First-principles data

Q: What does r²SCAN-L give for trigonal InPbSb (P3m1)?
A: The V/N is 31.7 Å³ per atom.

Q: What does DFT-PBEsol give for rhombohedral Cd$_5$Be$_3$Se$_4$Te$_4$ (R3m) (remark: doubtful: the gap is so narrow that the bands may be inverted)?
A: The electron band mass is 0.09 m_e.

Q: What does r²SCAN+rVV10 give for Pb2TeI2 (R-3m)?
A: The electron band mass is 0.25 m_e.

Task: estimate the r²SCAN+SOC result for NaCaLaBr6 (P3).
Answer: computed VBM–CBM gap 3.42 eV

Q: What does DFT-PBEsol give for rhombohedral V$_2$WTa$_2$ (R-3m) (at the lattice parameters of V$_2$WMo$_2$)?
A: The ρλ figure of merit for c-axis transport is 4.935 10⁻¹⁶ Ω m².

Task: estimate the DFT-HSE06 result for cubic LiScPtSi (F-43m) (under biaxial strain of +2% in the (001) plane).
Answer: computed smallest valence-to-conduction band gap at the same k-point 1.973 eV

Task: estimate the DFT-HSE06 result for tetragonal MgLaCu (P4/nmm) (remark: without LO-TO splitting).
Answer: top zone-centre optical mode 279 1/cm

Task: estimate the PBE0 result for trigonal Li$_2$BaCaAs$_2$ (P-3m1).
Answer: V/N 23.5 Å³ per atom

Q: What does PBEsol+DMFT give for trigonal HfTiSe$_2$Te$_2$ (P3m1) (under biaxial strain of -2% in the (0001) plane)?
A: The highest long-lived on-site d-electron moment in the paramagnetic (PM) phase is 0.080 μB, the maximum equal-time d-shell moment is 1.512 μB and the mass enhancement m*/m is 1.104.

Q: What does M06 give for orthorhombic SrMg$_3$S$_4$ (Cmmm)?
A: The computed smallest valence-to-conduction band gap at the same k-point is 4.369 eV.

Task: estimate the PET-OMAD-S (machine-learned potential) result for orthorhombic Zr$_4$CN (Cmmm) (under biaxial strain of -2% in the (010) plane).
Answer: lowest ω$_{opt}$(Γ) (< 0 if imaginary) -120.5 1/cm

Task: estimate the CAM-B3LYP result for Cd3HgMn2Te6 (P3m1) (on the lattice of Cd3HgZn2Te6).
Answer: computed VBM–CBM gap 3.54 eV